Simulation summary

Compound & Symmetry & System & Functional & Remark & Energy of substitution [eV] \\
\hline
Ca-Sc-Au-Al compound CaScAu$_{4}$Al$_{2}$ & #166 & Sn$_{\mathrm{Al}}$ center, 1 in 8 & HSE06 hybrid DFT & doubtful: it includes the strain energy of another functional's geometry & 0.34 \\